formula	symmetry	case	experimental value	theory	remark	γ_surf [J m-2]
TaNbN₂ (tantalum niobium nitride)	P-6m2	(11-20) facet, t_film = 5.9 Å	-	LDA	doubtful: it includes the strain energy of another functional's geometry	3.55
PbSnTe₂ (lead tin telluride)	P4/mmm	(110) facet, t_film = 6.4 Å	-	PBEsol	-	0.19
IrPtSi₂ (iridium platinum silicide)	Pmn2₁	(100) facet, t_film = 5.3 Å	-	LDA	-	2.22
Mg₄ZnO₅ (magnesium zinc oxide)	C2/m	(100) facet, t_film = 17.2 Å	-	PBE	doubtful: it includes the strain energy of another functional's geometry	3.25
Ge2 Si4 Ta3(001) surface	C222	t_film = 19.9 Å	-	PET-OMat-S (machine-learned potential)	-	2.07
CuInO₂ (copper indium oxide)	R3m	(11-20) facet, t_film = 7.0 Å	-	PBE	-	0.59
As1 Ga2 P1(11-20) surface	R3m	t_film = 9.7 Å	-	r2SCAN	doubtful: it includes the strain energy of another functional's geometry	0.79
Fe₃NiB₂ (iron nickel boride)	Fmm2	(110) facet, t_film = 7.2 Å	-	PBEsol	-	2.87
PtNi₂Si₆ (platinum nickel silicide)	P-3m1	(11-20) facet, t_film = 5.9 Å	-	r2SCAN	doubtful: it includes the strain energy of another functional's geometry	1.30
GeSi2C2Sn	I-4m2	(100) surface, 5.2 Å film	-	PBEsol	-	1.48
LuTe	P63/mmc	(10-10) surface, 10.4 Å film	-	PET-OMAD-S (machine-learned potential)	-	0.52
intermetallic TlIn(11-20) surface	R-3m	t_film = 10.4 Å	-	PBEsol	doubtful: it includes the strain energy of another functional's geometry	0.42
θ-Al2O3	C2/m	(100) surface, 17.2 Å film	Al2O3 (phase not stated): mean surface energy 0.905 J/m² (face)	MACE-MPA-0 (machine-learned potential)	-	0.63
In₂Ga₃As₅ (indium gallium arsenide)	I-4m2	(100) facet, t_film = 8.2 Å	-	PET-MAD-S 1.6 (machine-learned potential)	-	0.60
rutile SnO2	P42/mnm	(110) surface, 10.2 Å film	-	revPBE+D3(BJ)	doubtful: it includes the strain energy of another functional's geometry	1.45
PdAuIn₄Sb₄ (palladium gold indium antimonide)	C222	(010) facet, t_film = 11.8 Å	-	MACE-MPA-0 (machine-learned potential)	-	0.30
fluorite-type lead fluoride(111) surface	-	t_film = 10.4 Å	-	rSCAN	doubtful: it includes the strain energy of another functional's geometry	0.28
Cd3 S1 Se2(10-10) surface	P-3m1	t_film = 10.2 Å	-	PBEsol	-	0.64
cubic indium nitride(110) surface	-	t_film = 5.3 Å	-	r2SCAN+D3(BJ)	doubtful: it includes the strain energy of another functional's geometry	1.75
N2 O1 Si1 Zr1(010) surface	Cc	t_film = 11.5 Å	-	MACE-MPA-0 (machine-learned potential)	-	1.28
Sc3InN4	R-3m	(11-20) surface, 6.4 Å film	-	PBEsol	-	2.36
intermetallic Al₂Ti(111) surface	Fm-3m	t_film = 14.2 Å	-	PBE	doubtful: the cells may differ in a second way, such as a distortion that only some of them made, so their differences needn't come from the stated change	0.36
intermetallic Zr₂Ag(001) surface	I4/mmm	t_film = 6.0 Å	-	r2SCAN	-	2.46
hcp Ru	P63/mmc	(10-10) surface, 7.0 Å film	-	PET-OMat-S (machine-learned potential)	-	2.82
akimotoite (MgSiO3)	R-3	(10-11) surface, 7.9 Å film	-	rigid-ion Morse (force field)	-	1.70
WTi₃C₄ (tungsten titanium carbide)	R-3m	(11-20) facet, t_film = 7.7 Å	-	MACE-MPA-0 (machine-learned potential)	-	3.13
AcN (actinium nitride)	P6₃mc	(10-10) facet, t_film = 3.7 Å	-	PET-OMat-S (machine-learned potential)	-	0.62
Bi1 Ga2 Sb1(11-20) surface	R3m	t_film = 4.5 Å	-	PBE	-	0.30
cinnabar-type mercury telluride(10-10) surface	-	t_film = 13.7 Å	-	WC	doubtful: it includes the strain energy of another functional's geometry	0.34
LuNi₂B₂C (lutetium nickel borocarbide)	I4/mmm	(100) facet, t_film = 6.9 Å	-	MACE-MPA-0 (machine-learned potential)	-	2.03
simple cubic Ge	Pm-3m	(111) surface, 7.7 Å film	Ge (Fd-3m): surface energy 1.06 J/m² ((111) face, near liquid nitrogen temperature)	PBE	doubtful: it includes the strain energy of another functional's geometry	0.60
RuCoGaAl	P4mm	(110) surface, 8.4 Å film	-	SevenNet-0 (machine-learned potential)	-	1.92